RPBE predicts that a single Ru adatom on the Cu(100) surface whose outermost layer is one-quarter Zr (remark: not checked against measurements; a lower site may have been missed; the adatom is metastable, as it's lower once it enters or rearranges the surface; it may sink or react before it hops; probably depends on the cell's size; the added element's arrangement is assumed) has an activation energy for adatom hopping along the easiest direction of 0.527 eV and an energy barrier for the exchange mechanism with a surface atom of 0.018 eV.

r2SCAN with semicore states predicts that an O atom (bonded to 3 Ga at 1.83 to 2.08 Å) in amorphous InGaZnO4 (cooled at 270 K/ps) (defect-free, quenched sample 5) (remark: such values missed their lab check; a learned potential made the glass) has a ¹⁷O quadrupole coupling C_Q (eQV_zz/h) of 3.93 MHz.

PBEsol on HSE06 geometries gives the model's 60 N atoms bonded to four Ga in the GaN in a stack of Al2O3 film on the GaN(0001) substrate (remark: atoms' shifts narrowly missed their lab check; one small model of the interface; the glass has partly ordered) a mean initial-state N 1s binding energy shift relative to the average in the GaN interior of -0.02 eV, a lowest initial-state contribution to the nitrogen 1s chemical shift from the mean peak position inside the GaN of -0.26 eV and a highest initial-state contribution to the N 1s XPS shift from the mean line inside the GaN of 0.18 eV.

scalar-relativistic PBE0 predicts that an isolated pair of neutral Br and Pd atoms (lowest electronic state found, head-on collision, by centre-of-mass energy) (remark: not checked against measurements) has a r_min(E = 1 eV) of 1.828 Å, a r_min(E = 3 eV) of 1.744 Å, a r_min(E = 10 eV) of 1.580 Å, a r_min(E = 30 eV) of 1.373 Å, a r_min(E = 100 eV) of 1.122 Å and a r_min(E = 300 eV) of 0.896 Å.

rev-vdW-DF2 gives SiHCl2 on SiCl-covered, Si-terminated CoSi2(111) (SiCl coverage 5.4 nm⁻²) (A = 1.12 nm²) a net atoms-in-molecules (AIM) charge of the adsorbate of -0.18 e, a ΔΦ_ads of 0.23 eV and a highest harmonic wavenumber of the adsorbate of 2109 cm-1.

RPBE//rev-vdW-DF2 gives the reaction AlH3(N(CH3)3)* → AlH2(N(CH3)3)* + H* on Al/Ni-terminated NiAl(110) precovered with 12.8 Al per nm² (A = 0.94 nm²) an energy barrier for the surface reaction from the adsorbed initial state of 0.25 eV, a transition-state level on the energy profile, with the gas-phase reactant as zero of -0.16 eV and a difference in gas-referenced transition-state energy between the covered and clean surfaces (covered − clean) of 0.79 eV.

r2SCAN+rVV10 gives a bilayer of α-In2Se3-type Ga2Se3 (fourfold side down) with its upper layer shifted 5/6 of the cell's long diagonal from AbBcA AbBcA stacking (sites lettered from the bottom, anions in capitals, AbBcA BcCaB is at 1/3) (remark: not checked against measurements) an energy relative to AbBcA BcCaB stacking of 43.88 meV per unit cell, an interlayer separation measured between the facing planes of atoms of 3.564 Å and an out-of-plane potential difference (top minus bottom, in vacuum) of -2472.8 mV.

scalar-relativistic Hartree-Fock gives an isolated pair of neutral O and Cd atoms (lowest electronic state found, spin-unrestricted) (remark: unlike r2SCAN's) a difference between the numbers of majority- and minority-spin electrons at 1.8 Å of 2.

B2GP-PLYP-D3(BJ)//ωB97X-D3(BJ) predicts that gaseous ZnMe(SiH3) (name: methyl(silyl)zinc) (remark: not checked against measurements; the ion is at best metastable) has an adiabatic electron affinity of -0.13 eV and a negative-ion vertical detachment energy of 0.51 eV.

ωB97X-D3(BJ) predicts that gaseous ZnMeI⁻ (doublet, anion of: iodo(methyl)zinc) has a zero-point energy of 0.945 eV, a lowest harmonic vibrational frequency of 78 cm-1 and a largest harmonic wavenumber of 3111 cm-1.

transition-state theory on optB88-vdW//r2SCAN+rVV10 gives the reaction B2H6 → B2H5* + H* on bare Si0.5Ge0.5(100), with buckled dimers (p(2×2)) (1.22 nm² cell, gas at 10 Pa) (remark: r2SCAN+rVV10 missed its lab check on sticking probabilities; a by-product's leaving isn't counted; a lower path may exist; one random arrangement of the alloy; other bonds change too; the product can fall back, so it assumes a further step that takes 1 s) a log10 of the site-normalized net reaction rate in s⁻¹ at 150 °C, with competing channels neglected of 1.8, a log10 of the site-normalized net reaction rate in s⁻¹ at 250 °C, with competing channels neglected of -0.7, a log10 of the site-normalized net reaction rate in s⁻¹ at 350 °C, with competing channels neglected of -2.4 and a log10 of the site-normalized net reaction rate in s⁻¹ at 450 °C, with competing channels neglected of -3.6.

HSE06 + one-dimensional multiphonon theory gives lithium on the hafnium site (LiHf) in monoclinic HfO2 (P2_1/c, monoclinic) (spin-polarized, total moment 1 μB at charge state 0 and 0 μB at charge state -1) (remark: the host also self-traps holes; from an extrapolated curve; near or past the s-wave limit, so it only shows fast capture; such values missed their lab check badly, and real capture can be far faster) a σp (direct multiphonon, 300 K, q = -1) of 1.3e-12 cm², a σp (direct multiphonon, 150 K, q = -1) of 3e-12 cm², a σp (direct multiphonon, 450 K, q = -1) of 7.7e-13 cm², a Cp (300 K, direct multiphonon capture, defect charge q = -1 before capture) of 8.7e-06 cm³/s and an activation energy of the hole capture cross section near 300 K for charge state -1 of -0.03 eV.

DD-PBE0 on HSE06 geometries predicts that Al on Si's site next to Ga on Si's site in diamond cubic Si (Fd-3m) (charge -1, spin 1/2, about C3v symmetry, nucleus: Si with 4 Si at 2.35 to 2.36 Å, 6.09 Å from the atom with the most spin, mean of 3 alike) (remark: the isotropic part lacks core polarization) has an isotropic part of the ²⁹Si hyperfine tensor of -13.6 MHz and a ²⁹Si anisotropic hyperfine parameter b (with A∥ = a + 2b) of -3.48 MHz.

r2SCAN with semicore states predicts that a Zn atom (bonded to 4 O at 1.92 to 2.05 Å) in amorphous In-Ga-Zn-O (In:Ga:Zn = 2:1:2) (quenched, defect-free, sample ID 1) (remark: such values missed their lab check; a learned potential made the glass) has a ⁶⁷Zn quadrupolar coupling constant C_Q of 20.2 MHz.

CCSD(T)//ωB97X-D3(BJ) gives the unimolecular gas-phase decomposition of Ga(SH) to Ga + SH (remark: not checked against measurements) a bond cleavage energy at 0 K of 3.54 eV.

RPBE predicts that a 4-atom Cu cluster on Pt(111) (lowest form found, unreacted with the surface) (remark: the same calculation in r2SCAN+rVV10 missed its lab check) has an Eb = [n E_adatom/slab − E_cluster/slab − (n − 1) E_slab]/n of 0.12 eV, a dissociation energy for loss of one atom as an isolated adatom of 0.18 eV, an E_form per atom (vs. bulk metal) of 0.13 eV, an average binding energy per atom of the supported cluster, free-atom reference (positive = bound) of 2.91 eV and a fragmentation energy, N → 2 + 2 atoms, both fragments adsorbed of 0.39 eV.